First-principles data

Within HISS + transition-state theory with a kT/h prefactor, a Si DB backed by three Si atoms near the Si(001)/SiO2 interface (0.7 Å into the Si from interface 2, total charge +1, reaction: Si-H + H in a bond of the channel → bare Si + H2) (remark: one path at one site in one model; an end point may not be fully relaxed; the same calculation in HSE06 missed its lab check) is found to have a log10 kr (s⁻¹, ZPE-corrected, T = 125 °C) of 8.7 and a log10 kr (s⁻¹, ZPE-corrected, T = 400 °C) of 10.7.